crystal; symmetry; system; method; remark; indium-115 isotropic HFC constant [MHz]; ¹¹⁵In anisotropic HF coupling A_aniso (A∥ = A_iso + 2A_aniso) [MHz]
cubic indium(III) oxide; -; Ca_{In} defect, charge +1, spin 1, on the In site with 6 O at a mean 2.18 Å, about Ci symmetry, nucleus: In with 5 O at 2.08 to 2.21 Å, 2.55 Å from the atom with the most spin, mean of 2 alike; HSE06; "a lower, rearranged state exists; the isotropic part lacks core polarization"; -108; -1.37
IGZO; #10; Sb_{Ga} defect, Ga and Zn ordered in rows, charge +1, spin 1/2, about Cs symmetry, nucleus: In with 6 O at 2.15 to 2.27 Å, 3.78 Å from the atom with the most spin; HSE06; "this charge is never the stable one; the isotropic part lacks core polarization"; 67.2; 2.44